Calculated properties

compound, space group, theory, volume [Å³/atom]
Mg3CdF8, Cmmm, DFT-LDA, 11.7